DFT results

Crystal	Space group	System	Method	Remark	Result
cyclopentadienyl formation via cyclo[CH(SiH3)CHCHCHCH]* → C5H5* + SiH3* on MnP-type RhSi(011) with Si termination (lattice constants b < a < c)	-	-	harmonic transition-state theory on r2SCAN+rVV10//rev-vdW-DF2	the same calculation in rev-vdW-DF2 missed its lab check on barriers; it probably has a faster way to split; only an estimate, as no saddle converged	log10 of the reverse reaction rate per site in s⁻¹ at unit coverages and 300 °C 5.4; log10 of the reactive sticking coefficient at 300 °C 0.0
rock salt magnesia	-	vacancy on the Mg sublattice, charge 0, spin 1, about D4h symmetry, nucleus: Mg with 6 O at 2.01 to 2.23 Å, 2.23 Å from the atom with the most spin, mean of 2 alike	DFT-HSE06	HSE06, which gave the structure, may spread the hole too far	²⁵Mg quadrupolar coupling constant C_Q 6.48 MHz; quadrupolar asymmetry parameter η_Q 0.00; integrated spin magnetization in the atom's Voronoi volume 0.008 electrons; local s-channel spin population (PAW-sphere projection) -0.002 electrons; atomic p spin population ρ_p (PAW sphere) 0.001 electrons; integrated d spin density inside the atomic PAW sphere 0.003 electrons
aqueous conversion of [In(CHN4)(H2O)5]²⁺ (octahedral, singlet, ligand bound by 1 ring N) to [In(CHN4)(H2O)6]²⁺ (pentagonal bipyramidal, singlet, ligand bound by 1 ring N)	-	balanced by liquid water; ligand, in any protonation state: tetrazolate	r2SCAN-D4/SMD//B3LYP-D4 with no outer waters	not checked against measurements	Gibbs energy change under standard-state conditions at 25 °C 7.8 kJ mol⁻¹
quartz (silicon dioxide)	P3_221	complex formed by Al on the Si site and Al on the Si site, charge -1, spin 1/2, about C1 symmetry, nucleus: Al with 4 O at 1.70 to 1.81 Å, part of the defect, 1.81 Å from the atom with the most spin	DFT-HSE06	the isotropic part lacks core polarization	isotropic ²⁷Al HFCC -26.4 MHz; axial hyperfine coupling constant b of ²⁷Al with A∥ = a + 2b 1.28 MHz
beta-gallium(III) oxide	C2/m	V_Ga, tetrahedral Ga site, q = -3, free-carrier scattering neglected, defect concentration 1 × 10²⁰ cm⁻³, lattice parameters b < c < a	r2SCAN + T-matrix and Boltzmann transport	this method missed its lab check on dopants that give free carriers; the defect's scattering is probably a little low; the change in the bonds probably reaches beyond the atoms calculated; a lower structure may have been missed; this charge state may not be the stable one	a-axis phonon thermal conductivity at 300 K 10.9 W/m·K; lattice contribution to the thermal conductivity along [010] at 300 K 16.1 W/m·K; phonon thermal conductivity normal to the (001) plane at 300 K 13.5 W/m·K
(CH3)2AlCl adsorbed on unterminated TiC(100)	-	undissociated, 0.82 molecules/nm²	r2SCAN+rVV10	-	deformation energy of the substrate 0.17 eV; E_def(adsorbate) 0.80 eV; ΔE_int of the deformed adsorbate and slab -3.06 eV; nonlocal dispersion contribution to the adsorption energy -0.47 eV
gas-phase reaction Ga(acnac)3 → Ga(acnac)2 + acnac	-	acnac: 4-methylamino-3-penten-2-onato	PBE0-D3(BJ)	not checked against measurements	BDE_298 339.8 kJ mol⁻¹; entropy of reaction, ΔS_rxn (T = 298 K, P = 1 bar) 247 J/(mol K)
Ni2Al3 intermetallic	P-3m1	(01-11) surface, outer planes as cut: Al/Al/Ni/Al at depths of 0.0/1.1/1.4/1.9 Å, axes: 4.0 × 4.0 × 4.9 Å	rev-vdW-DF2	not checked against measurements	surface formation energy (at mid-range chemical potentials) 2.00 J/m2; surface formation energy (Al-poor limit) 2.14 J/m2; surface formation energy (Al-rich limit) 1.86 J/m2
bond cleavage in gaseous SbHF2⁻ yielding SbF2⁻ and a neutral H atom	-	-	ωB97M-V//ωB97X-D3(BJ)	not checked against measurements	energy of dissociation at 0 K 2.37 eV
bare TiN(100)	-	reaction Ru(EtCp)(dmpd) → Ru(dmpd)* + EtCp* (Ru(EtCp)(dmpd) = (2,4-dimethylpentadienyl)(ethylcyclopentadienyl)ruthenium) at a full inhibitor layer of aniline (bound by aniline → C6H6N* + ½ H2; 4.5 per nm²), 1.78 nm² cell, gas at 10 Pa	transition-state theory on rev-vdW-DF2//r2SCAN+rVV10	not checked against measurements; a structure isn't fully relaxed; a surface atom is drawn up, over an unknown barrier; from a constrained structure, not a true saddle; its electronic state is in doubt; with estimated vibrations	Arrhenius activation energy of the reaction from the adsorbed state at 250 °C 5.65 eV; log10 of the first-order rate constant for reaction of the adsorbed species, in s⁻¹, at 250 °C -40.5; log10 of the reactive uptake coefficient at 250 °C -55.9
additional O adatom on Ru(0001) already carrying 3.9 O atoms/nm²	-	cell cross-section 1.02 nm^2	optB88-vdW//rev-vdW-DF2	the same calculation in rev-vdW-DF2 missed its lab check on clean surfaces	ΔE_form (ref. H2O(g) and H2(g)) -0.13 eV; coverage-induced change in adsorption energy from the clean surface (positive if weaker) 0.55 eV
reaction Hf(N(CH3)2)2(NH2)* → Hf(N(CH3)2)2(NH)* + H* on Hf/N-terminated HfN(100)	-	-	RPBE//rev-vdW-DF2	the program warned about an electronic state; the barrier may be too low, as DFT didn't follow the whole path	E_TS − E_IS, with the adsorbed reactant as initial state 0.84 eV
MoCl5 on the AlN(0001) surface with 3/4 ML NH2 and 1/4 ML NH3 on the top Al atoms	-	undissociated, 1.00 molecules/nm²	HSE06-D3//r2SCAN+rVV10	not checked against measurements; the gap nearly closes, so it's sensitive to the cell and method; the slab has an unscreened polarization field; at best metastable, as a reacted form is lower in r2SCAN+rVV10	adsorption energy, defined as E(adsorbate/surface) − E(surface) − E(free adsorbate) -0.63 eV
the reaction Al(C2H5)(dmap)* → Al(C2H5)* + dmap* on Al-terminated θ-CuAl2(001)	-	dmap: 1-dimethylamino-2-propoxide	RPBE//rev-vdW-DF2	DFT didn't follow the whole path	E_TS − E_IS, with the adsorbed reactant as initial state 1.05 eV
dangling bond on an N atom bonded to two Si, near the Si3N4–Si(001) interface	-	0.0 Å into the Si from interface 2, total charge +1, reaction: among the atoms of N-H + H in a bond of the channel, a step that breaks Si-H and Si-H and forms Si-Si and N-H	DFT-HSE06	one path at one site in one model; this method missed its lab check	energy of the final configuration relative to an isolated uncharged dangling bond, H2 in vacuum and a hole at the valence-band maximum of silicon -3.89 eV
reaction Ti(N(CH3)2)* + H* → Ti* + HN(CH3)2* on Si-terminated TiSi(210) (axes b < c < a)	-	-	harmonic transition-state theory on r2SCAN+rVV10//rev-vdW-DF2	the same calculation in rev-vdW-DF2 missed its lab check on barriers; the saddle is only one stage's, and another may be higher; DFT didn't follow the whole path	200 °C forward rate constant per site at unit coverages, log10(k/s⁻¹) -5.8; 300 °C forward rate constant per site at unit coverages, log10(k/s⁻¹) -2.6; 400 °C forward rate constant per site at unit coverages, log10(k/s⁻¹) -0.3; log10 of the reverse reaction rate per site in s⁻¹ at unit coverages and 300 °C 3.3